formula, space group, system, method, density of states N(E) averaged over approximately EF ± 0.2 eV [states/eV per atom]
CaAl2GaSi, I4mm, on the lattice of BaAl2GaSi, DFT-HSE06, 0.358
B₃GaAlSb₅, "R3m, rhombohedral", -, r²SCAN+SOC, 0.051